Ge2SeTe, atomically thin sheet, biaxially strained in plane by +1.5% / LDA / CBM depth below vacuum 3.99 eV